According to transition-state theory on r²SCAN+rVV10, the reaction SnCl2(g) + H* → SnHCl2* (insertion in a surface bond) at a surface Si atom on H-passivated Si(111) (1.15 nm² cell) (remark: not checked against measurements) has a log10 of the rate constant (s⁻¹) for reaction from the adsorbed state at 800 °C of 5.6 and a log10 of the rate constant (s⁻¹) for reaction from the adsorbed state at 1000 °C of 6.6.
According to HSE06 on r²SCAN geometries, a Zn atom (bonded to 5 O; 3.45 Å from the defect) at an O vacancy holding two H (charge 0; as two H on metals; the missing O was bonded to 1 Ga and 3 Zn; nearest metals Ga at 1.6 Å, Zn at 2.1 Å, Zn at 2.2 Å, Zn at 3.0 Å and Zn at 3.5 Å) in amorphous Ga-Zn oxide (Ga:Zn = 1:5) (remark: such values missed their lab check; a learned potential made the glass; includes a lasting rearrangement of the glass) has a ⁶⁷Zn NQCC (C_Q) of -10.2 MHz.
According to DD-PBE0, H interstitial in an amorphous In-Mg mixed oxide (In:Mg = 5:1 by moles of metal) (remark: a learned potential made the glass; not checked against measurements) has a SD over sites of the (+1/-1) CTL (hydridic H only at q = -1) of 0.20 eV.
According to optB86b-vdW on r²SCAN geometries, Crᵢ migration in ZrB₂ [P6/mmm, No. 191] (remark: not checked against measurements; may not be converged with the cell's size) has a dissolution energy of Cr at the rate-limiting saddle point (reference: bulk chromium) of 10.33 eV.
At the RPBE//rev-vdW-DF2 level, the elementary step cyclo[CCH₂CH₂CCHCH₂CHCH]* + O* -> cyclo[CCCH₂CH₂CCHCH₂CH]* + OH* on the Ir(100) surface (remark: not checked against measurements) shows a reaction energy with each species adsorbed separately of -0.54 eV.
According to rev-vdW-DF2//r²SCAN+rVV10, N2H4 adsorbed on Ge(100)-(2×1), with one Cl on each dimer atom (coverage 0.78 per nm², intact) (remark: not checked against measurements) has an E_ads (negative for stable adsorption) of -0.66 eV.
According to r²SCAN+rVV10//rev-vdW-DF2, the reaction HfCp2Cl2* → HfCp2Cl* + Cl* on Hf/N-terminated HfN(100) (remark: this method puts whole depositions too far uphill) has a reaction energy with each species adsorbed separately of -1.30 eV.
At the r2SCAN level, a self-supporting film (orientation (101̄1), thickness 0.78 nm) of TaSi₂ [P6₂22, No. 180] (20 atomic layers, both faces Si-terminated and cut 0.67 Å above the next Si layer) (remark: not checked against measurements) shows a per-atom excess energy E_exc vs. bulk (0 K, extra atoms vs. diamond Si) of 0.493 eV atom⁻¹ and a 0 K surface excess energy per nominal area with a diamond-cubic silicon reservoir for off-stoichiometric atoms of 2.13 J/m^2.
At the rev-vdW-DF2//r²SCAN+rVV10 level, the reaction W(CO)6 → W(CO)5* + CO* (dissociative adsorption) on Co(0001) surface, no adsorbates or surface termination groups (0.84 nm² cell) (remark: r2SCAN+rVV10 missed its lab check on barriers; a barrierless path may exist; a higher saddle may lie on the way) shows an activation barrier from the adsorbed state of 2.44 eV, a transition state energy with respect to the isolated reactants of -0.01 eV and an activation energy for the back reaction of 2.55 eV.
At the PBEsol on rescaled r²SCAN geometries level, a single C atom inserted into amorphous Ru₇₀Ta₃₀ (mean over cells, without zero-point energy) (remark: not checked against measurements; a learned potential made the glass) shows a solution energy at the most stable site per atom, relative to diamond of -0.26 eV.
According to HSE06, N substituting for O near the a-HfO₂/a-InGaZn₄O₇ interface (1.9 Å into the amorphous InGaZn4O7 from interface 2, at a site bonded to 1 Ga + 1 In + 2 Zn) (remark: one site in one model; the glass itself may hold the carrier; a nearby site is lower; a lower state of another sort isn't counted; includes a wider rearrangement of the stack; not converged with the cell's size; this method missed its lab check) has a (+5/-1) charge transition level above the a-InGaZn₄O₇ VBM of 1.84 eV, an energy from the +5/-1 transition level up to the amorphous InGaZn₄O₇ CBM of 0.63 eV, a (+5/-1) charge transition level above the a-HfO₂ VBM of 1.86 eV and an energy from the +5/-1 transition level up to the amorphous HfO₂ CBM of 3.69 eV.
At the r²SCAN on HSE06 geometries level, Mn on Ga's site next to interstitial F in wurtzite GaN [P63mc] (charge 0, spin 3/2, about Cs symmetry, nucleus: Mn with 1 F at 1.82 Å and 4 N at 1.92 to 2.02 Å, part of the defect and with the most spin) (remark: transition-metal guests' couplings missed their lab check; the orbital term is left out, and may be large) shows a ⁵⁵Mn isotropic hyperfine coupling constant of -74.2 MHz and a ⁵⁵Mn dipolar HFC constant (A∥ − A_iso)/2 of 18.5 MHz.
According to rev-vdW-DF2, the band of the antisymmetric W-F stretch of F bonded to Ru and W (the lower in wavenumber of 2 such; one mode per cell) at the reacting site before the step WF5* → WF4* + F* (earlier: WF6 dissociates at its bond to F) on bare (0001)-oriented Ru (1.0 nm² cell) (remark: not checked against measurements) has an absolute IR intensity A per cell (E-field perpendicular to the surface) of 0.1 km/mol.
At the binary-encounter-Bethe (BEB) theory on G0W0 levels//ωB97X-D3(BJ) level, gaseous SeMe(CF3) (name: methyl(trifluoromethyl)selenium) (remark: not checked against measurements) shows a total electron-impact ionization cross section at 10 eV of 0.0964 Å², a total electron-impact ionization cross section at 12 eV of 0.488 Å², a total electron-impact ionization cross section at 15 eV of 1.33 Å², a total electron-impact ionization cross section at 20 eV of 3.34 Å², a total electron-impact ionization cross section at 30 eV of 6.96 Å² and a total electron-impact ionization cross section at 50 eV of 10.4 Å².
At the HSE06-D3(BJ)//r²SCAN+rVV10 level, the reaction O-Zr(NEtMe)3* + NH2 → O-Zr(NEtMe)2(NMeCHMe)* + NH3 (hydrogen abstraction by a radical; following O-H* + Zr(NEtMe)4 → O-Zr(NEtMe)3* + HNEtMe; the grafted Zr is bonded to one O and one OH of the surface) on α-cristobalite SiO₂(101) slab with 4.9 single Si–OH groups per square nanometer of surface (1.63 nm² cell) (remark: not checked against measurements; no other adsorption site was searched) shows a ΔE_ads of the pre-reaction complex (negative when bound) of -0.10 eV.
According to RPBE at r²SCAN's lattice, N on O's site next to S on O's site in wurtzite ZnO [P63mc] (charge -1, C1 symmetry) has an average distance between the defect N atom and 4 neighboring Zn atoms of 1.901 Å.